Calculated properties

Formula  Symmetry  System  Functional  Result
B19 MoRh(001) slab  -  9.6 Å slab  r2SCAN  electronic density of states near the Fermi level (within about 0.2 eV) 1.014 states/eV per atom
NbAuAl  I4mm, #107  -  MS0  electronic density of states near the Fermi level (within about 0.2 eV) 0.561 states/eV per atom; Fermi-surface average of v<sub>F</sub> 3.864 10⁵ m/s